Calculated properties

amorphous In-Ga-Zn oxide (In:Ga:Zn = 1:3:6), O atom (bonded to 1 In, 1 Ga and 2 Zn; to 1 In, 1 Ga and 1 Zn without the defect; 3.65 Å from the defect) at an O vacancy with one H 3.6 Å away (charge -1; as H on metal; the missing O was bonded to 4 Zn; the metals nearest to the vacant site are Zn at 1.6 Å, In at 1.6 Å, Zn at 1.9 Å, Zn at 3.3 Å and Zn at 3.5 Å) by LAK on r2SCAN geometries (remark: such values missed their lab check; a learned potential made the glass; metals trap two of the electrons, and in HSE06 such forms are almost never as stable as charge +1) -> ¹⁷O C_Q 2.65 MHz
amorphous phase of In-Ga-Zn-O with 2:3:1 cation stoichiometry, O atom (neighbours Ga at 1.89 Å (which has 4 O), In at 2.08 Å (6 O), In at 2.12 Å (6 O); 3.74 Å from the defect) at interstitial H (charge -1; as H on metal; nearest metals Ga at 1.9 Å, Ga at 2.0 Å, In at 2.0 Å, Zn at 2.6 Å and In at 3.3 Å) by HSE06 on r2SCAN geometries (remark: such values missed their lab check; a learned potential made the glass; usually not the lowest form at this charge) -> ¹⁷O C_Q 4.58 MHz, asymmetry parameter η of the electric field gradient tensor 0.39
amorphous In-Zn-O with In:Zn = 5:1, O atom (neighbours Zn at 2.11 Å (which has 5 O), Zn at 2.16 Å (4 O), In at 2.17 Å (5 O), In at 2.18 Å (3 O); 2.62 Å from the defect) at an O vacancy (charge 0; the missing O was bonded to 2 In and 1 Zn; nearest metals In at 1.2 Å, In at 2.1 Å, Zn at 2.2 Å, Zn at 3.1 Å and In at 3.4 Å) by LAK on r2SCAN geometries (remark: such values missed their lab check; a learned potential made the glass) -> ¹⁷O C_Q -4.40 MHz, asymmetry parameter η of the electric field gradient tensor 0.03
MgAl2O4 spinel (Fd-3m), Pd on Al's site, with the pure elements as reservoirs by HSE06 (remark: a hybrid suits this metal reservoir poorly; not checked against measurements) -> ΔHf (EF = E_VBM + Eg/2) 7.64 eV, favoured charge state with the Fermi energy at the middle of the band gap 0.00 e, defect formation energy at the valence band maximum (q = +1) 4.65 eV, defect formation energy at the valence band maximum (q = 0) 7.64 eV, defect formation energy at the valence band maximum (q = -1) 11.39 eV, defect formation energy at the valence band maximum (q = -2) 16.96 eV
CH2NH_ads → CH2N_ads + H_ads on aluminum-terminated NiAl(100) by rev-vdW-DF2 (remark: not checked against measurements) -> reaction energy for separately adsorbed reactants and products 0.37 eV
interstitial H in amorphous In-Ga-Sn-Zn oxide (In:Ga:Sn:Zn = 2:1:1:2), Δμ = 0 relative to ½H2, EF = CBM, sample 2 with 145 atoms by HSE06 (relaxed in HSE06) (remark: a learned potential made the glass; not checked against measurements) -> defect formation energy at the lowest-energy site, q = +1 -1.05 eV, defect formation energy at the lowest-energy site (q = -1, only the hydride counted for q = -1) 1.34 eV, formation energy of a hydroxyl with two nearby trapped electrons at the most stable site in charge state -1 0.37 eV
gaseous IrCp2, name: bis(cyclopentadienyl)iridium by binary-encounter-Bethe (BEB) theory on G0W0 levels//ωB97X-D3(BJ) (remark: not checked against measurements) -> maximum total EI cross section 34.4 Å², electron energy at the ionization cross section maximum 68 eV
substitutional Ir at the Zr site 4.6 Å below the Si-terminated ZrSi2(021) surface, cell axes ordered c < a < b by r2SCAN+rVV10 on rescaled rev-vdW-DF2 geometries (remark: the same calculation in rev-vdW-DF2 missed its lab check on pure metals) -> Ir-for-Zr substitution energy vs. solid iridium and zirconium 2.99 eV
gas-phase ion-pair formation e⁻ + YCl2(NEt2) → YCl(NEt2)⁺ (rearranged) + Cl⁻ + e⁻ by CCSD(T)//ωB97X-D3(BJ) (remark: not checked against measurements) -> thermochemical reaction threshold ΔE(0 K) 7.39 eV
α-Ga2O3, vanadium substitutional on Ga by DD-RSH-CAM -> nearest-neighbor V-O distance (charge state -1) 2.08 Å, off-center displacement of V (charge state -1) 0.04 Å
amorphous phase of In-Ga-Zn-O with 1:1:4 cation stoichiometry, Zn atom (bonded to 4 O; 3.19 Å from the defect) at an O vacancy with one H 2.9 Å away (charge -1; as H on metal; the missing O was bonded to 4 Zn; the metals nearest to the vacant site are Zn at 1.1 Å, Zn at 1.6 Å, Zn at 2.2 Å, Zn at 3.2 Å and Zn at 3.3 Å) by LAK on r2SCAN geometries (remark: such values missed their lab check; a learned potential made the glass; metals trap two of the electrons, and in HSE06 such forms are almost never as stable as charge +1; includes a lasting rearrangement of the glass) -> ⁶⁷Zn NQCC (C_Q) 21.5 MHz
m-ZrO2, C substitutional on O next to a F substitutional on O, charge 0, spin 1/2, on the O site with 4 Zr at a mean 2.21 Å and the O site with 3 Zr at a mean 2.09 Å, about C1 symmetry, nucleus: Zr with 5 O at 2.09 to 2.17 Å, 1 F at 2.22 Å and 1 C at 2.24 Å, 2.24 Å from the atom with the most spin by PBEsol on HSE06 geometries (remark: this charge is never the stable one; the isotropic part lacks core polarization) -> Zr-91 spin-dipolar hyperfine constant A_dip (A∥ = A_iso + 2A_dip) -11.2 MHz
orthorhombic MoN (molybdenum nitride) (#62), He_{i} diffusion, fastest direction: [010] by PBEsol + harmonic transition-state theory on rescaled r2SCAN geometries and vibrations (remark: not checked against measurements; most of the impurity would be trapped at vacancies, so a measured diffusivity would be lower) -> base-10 logarithm of the diffusivity D (m²/s) at 100 °C -21.9, base-10 logarithm of the diffusivity D (m²/s) at 400 °C -15.0, base-10 logarithm of the diffusivity D (m²/s) at 800 °C -11.8, activation energy for diffusion from the Arrhenius slope at 400 °C 1.14 eV, log10 of the diffusion pre-exponential factor D0 (m²/s) at 400 °C -6.4
Cu(111)-supported Zn3 cluster, unreacted on the surface by RPBE (remark: the same calculation in r2SCAN+rVV10 missed its lab check; the heaped form may be barely stable, or a saddle) -> E_upright/heaped − E_flat 0.62 eV
amorphous phase of In-Ga-Zn-O with 3:2:1 cation stoichiometry, Ga atom (bonded to 4 O; 2.52 Å from the defect) at interstitial H (charge -1; as a hydroxyl; nearest metals Ga at 2.5 Å, In at 2.6 Å, Zn at 2.6 Å, Zn at 3.0 Å and In at 3.1 Å) by HSE06 on r2SCAN geometries (remark: such values missed their lab check; a learned potential made the glass; it may ionize in a larger cell; metals trap two of the electrons, and in HSE06 such forms are almost never as stable as charge +1; includes a lasting rearrangement of the glass; the sign means little, as η is near 1) -> ⁷¹Ga C_Q -27.7 MHz
zinc-blende ZnS, vacancy on the S sublattice next to a vacancy on the Zn sublattice, global-minimum configuration found for each charge state by r2SCAN (remark: not checked against measurements) -> relaxation volume in charge state 0 3.5 Å^3, formation energy sensitivity to equibiaxial tensile strain in the (001) plane for the defect with charge 0, ∂E_form/∂ε -14 meV/%, lowest slope of formation energy vs. tensile strain among defect orientations, uniaxial stress along [110], charge 0 -15 meV/%, highest slope of formation energy vs. tensile strain among defect orientations, uniaxial stress along [110], charge 0 1 meV/%
gas-phase oxidative addition of CH3CH2I to Rh(Me-amd)(CO), giving Rh(Me-amd)(C2H5)I(CO), Me-amd: N,N'-dimethylacetamidinate by transition-state theory with Eckart tunneling on PBE0-D3(BJ)//ωB97X-D3(BJ) (remark: the same calculation in ωB97M-V missed its lab check on rates; overstated, as the saddle lies below the reactants; may be far slower at low pressure; backside and radical paths weren't searched) -> log10 of the high-pressure-limit rate constant (cm³ molecule⁻¹ s⁻¹) at 100 °C -10.0, log10 of the high-pressure-limit rate constant (cm³ molecule⁻¹ s⁻¹) at 200 °C -11.1, log10 of the high-pressure-limit rate constant (cm³ molecule⁻¹ s⁻¹) at 300 °C -12.0, log10 of the high-pressure-limit rate constant (cm³ molecule⁻¹ s⁻¹) at 400 °C -12.5
the second transition state in the aqueous cleavage of the Ge-Si bond of Ge(SiH3)(OH)2-SiH3 (a cluster model of SiGe) by HF, 4 further explicit waters, etchant at 1 mol/L, direct path with no adduct; at this point: 2 H transfers by B3LYP-D4/C-PCM -> interatomic distance r(Ge-Si) for the bond to the departing group 4.080 Å, imag. freq. (abs. value) 1138 cm-1
amorphous phase of In-Ga-Zn-O with 3:1:1 cation stoichiometry, In atom (bonded to 5 O at 2.00 to 2.25 Å), defect-free quenched configuration #7 by HSE06 on r2SCAN geometries (remark: such values missed their lab check, which had only other elements; a learned potential made the glass) -> nuclear quadrupole interaction constant C_Q(¹¹⁵In) -247 MHz
amorphous phase of In-Ga-Zn-O with 1:2:1 cation stoichiometry, H that isn't a hydroxyl's at an O vacancy holding one H (charge 0; with one electron trapped on metals) by r2SCAN (remark: not checked against measurements; a learned potential made the glass; such forms are almost never the stable ones; some sites may ionize in a larger cell; some sites have a separate and much higher structure than the next lower charge's) -> A_iso(¹H) (avg. of 21 sites) 50 MHz, minimum isotropic ¹H hyperfine coupling constant over 21 sites -5.0 MHz, A_iso(¹H) (maximum of 21 sites) 147 MHz, variability (1 SD) of the Fermi contact term of the ¹H hyperfine interaction across 21 sites 46 MHz, ¹H isotropic hfc, mean over 5 sites where it bonds to 1 Ga 24 MHz
reduced-density amorphous InGaZnO4 (ρ = 5.53 g cm⁻³), Zn atom (bonded to 4 O; 3.60 Å from the defect) at interstitial H (charge -1; as H on metal; nearest metals Ga at 1.5 Å, Ga at 2.7 Å, Ga at 2.8 Å, Ga at 3.2 Å and Zn at 3.3 Å) by r2SCAN (remark: not checked against measurements; a learned potential made the glass; usually not the lowest form at this charge; includes a lasting rearrangement of the glass; without the cell's charged background, about 0.2 eV higher per unit of positive charge; with the core hole its sign may differ) -> Zn 1s XPS binding energy shift (initial-state approximation) referenced to the mean of all Zn sites in the defect-free film 0.00 eV, initial-state contribution to the Zn 1s binding energy shift, referenced to the same atom with no defect present -0.04 eV
first-order saddle point on the gas-phase protolysis pathway from MoHCl4 + H2 to MoH2Cl3 + HCl, doublet PES by ωB97X-D3(BJ) -> unsigned imaginary frequency νi 785 cm-1, Mo···H separation in the additional bonding contact between the reactants 1.92 Å, Mayer bond order for the additional inter-reactant Mo-H bond 0.24, Hirshfeld partial charge summed over the first reactant's atoms -0.07 e, excess of spin-up over spin-down electrons on the first reactant's atoms 0.99
pristine α-Al2O3(0001), band of the Hf-O stretch of O bonded to Al and Hf (mixed with the antisymmetric Al-O stretch of O bonded to three Al and Hf; Al-O stretch of O bonded to three Al and Hf; one mode per cell) at the reacting site after the step HfCl3* → HfCl2* + Cl* (earlier: HfCl4 dissociates at its bond to Cl), in-plane cell area of 1.4 nm² by rev-vdW-DF2 (remark: such values missed their lab check in r2SCAN+rVV10; other bonds also changed, which the equation doesn't show; the product may have lower forms; less sure, as it couples to atoms that were held) -> harmonic frequency ω 656 cm-1
beta-Si3N4, B substitutional on Si next to a Mg substitutional on Si, charge 0, spin 1/2, about C1 symmetry, nucleus: Si with 4 N at 1.63 to 2.03 Å, 2.74 Å from the atom with the most spin by r2SCAN on HSE06 geometries -> Voronoi spin population of the atom 0.024 electrons
ferroelectric orthorhombic HfO2, Mg substitutional on Hf next to a Si substitutional on Hf, charge -3, spin 1/2, about C1 symmetry, nucleus: Hf with 7 O at 2.08 to 2.21 Å, 3.3 Å from the atom with the most spin by HSE06 (remark: the electron may be partly the host's own; the isotropic part lacks core polarization) -> ¹⁷⁷Hf Fermi contact hyperfine interaction 8.10 MHz, ¹⁷⁷Hf anisotropic hyperfine parameter b (A∥ = a + 2b) 0.63 MHz
gaseous HfCl3(StBu), name: (tert-butanethiolato)trichlorohafnium by binary-encounter-Bethe (BEB) theory on G0W0 levels//ωB97X-D3(BJ) (remark: not checked against measurements) -> maximum total EI cross section 29.5 Å², electron energy at the ionization cross section maximum 69 eV
cubic Mo3Si (molybdenum silicide) (#223), Fe substitutional on Mo, chemical potentials bounded by the elemental phases or spontaneous vacancy formation, competing compounds not considered by RPBE on r2SCAN geometries (remark: not checked against measurements) -> defect formation energy of dissolved Fe, Mo-rich chemical potentials, bulk Fe reference 0.84 eV, defect formation energy of dissolved Fe, Si-rich chemical potentials, bulk Fe reference 0.44 eV
SiO2 etching in water (cluster Si(OH)F2-OSi(OH)3, Si-O bond broken by 2 HF), 3 additional explicit water molecules, 1 M preassociated etchant, associative pathway by ωB97M-V/C-PCM//B3LYP-D4 (remark: this method missed its lab check; in ωB97M-V/SMD it lies below a neighboring minimum, so is no barrier from that side) -> ΔG‡ of TS4 (H transfer) measured from the separated reactants at 25 °C 1.5 kJ/mol
the gas-phase dissociation Mn(NH2)(CO)3 → Mn(NH2)(CO)2 + CO by B2GP-PLYP-D3(BJ)//ωB97X-D3(BJ) (remark: not checked against measurements; a ground state's spin is unsure; spin-contaminated) -> bond dissociation energy D_0 2.26 eV
elementary step cyclo[C(CH3)(O)CHCHCHCH]* + O* -> cyclo[C(CH3)(O)CHCCHCH]* + OH* on the Rh(100) surface by optB88-vdW//rev-vdW-DF2 (remark: not checked against measurements) -> reaction energy for separately adsorbed reactants and products 0.48 eV
AlN(10-10) with one OH on each surface Al atom and one H on each surface N atom, surface O atom (bonded to Al, and to W of the adsorbate; level with the adsorbate-free surface's top heavy atom) beside intact adsorbed WF6, coverage = 1.08/nm2 by r2SCAN on r2SCAN+rVV10 geometries (remark: the surface is metastable, as it has a lower form; partly dissociated, with a bond stretched by over 18%; at best metastable, as a reacted form is lower; a bond of the surface opens) -> O Bader charge (ground state) -1.18 e, final-state Bader charge of O, including the core-hole charge -0.74 e
shorted capacitor of wurtzite Al0.67Sc0.33N (0001) on Ti-ended TiN(111) and under W(110), 8 cation planes thick, ordered alloy with zigzag chains of the rarer cation, rock-salt TiN and bcc W strained to fit the film, abrupt single-domain model, polarized away from the top interface, planes counted from the interface that the polarization points away from by r2SCAN+rVV10 (remark: not checked against measurements; the bottom electrode is strained by up to 5.6%) -> N(EF) in cation plane 1 0.051 per eV per cation, N(EF) in cation plane 2 0.0046 per eV per cation, N(EF) in cation plane 3 0.00061 per eV per cation, N(EF) in cation plane 4 0.00010 per eV per cation, N(EF) in cation plane 5 0.00024 per eV per cation, N(EF) in cation plane 6 0.0010 per eV per cation